crystal	symmetry	case	method	result	expt.
trigonal trimagnesium diarsenide	-	-	DFT-r2SCAN	magnetization M 0.00 μ_B/atom	-
NV⁻ in 3C-SiC with cap Ge and side Sn and back Sn at (0, +2, +2)% strain	-	-	r²SCAN hyperfine tensor	anisotropic hyperfine constant b of ¹³C at C1 20.0 MHz	-
hexagonal KC2	P63/mmc	-	r²SCAN+rVV10	calculated electronic band gap 0.00 eV	-
Si: the Si(001) surface with 1 B, 2 Cl and 3 Si added, structure 68728f	-	-	PBEsol	total energy change from the initial state -2.23 eV	-
Cs2Pd7Sb2	P321	-	r²SCAN+rVV10	formation energy from the elements -0.32 eV atom⁻¹	-
triclinic HfNaRbF6	P-1	-	DFT (LDA)	magnetization M 0.00 μ_B/atom	-
Cd4GeSe6	Cc	-	DFT-HSE06	calculated smallest direct gap 1.66 eV	band gap = 1.77 eV (single crystal, direct, photocurrent quantum yield spectra)
cubic AlSc3N	Pm-3m	(110) face	DFT-r2SCAN	E_vac − EF 2.69 eV	-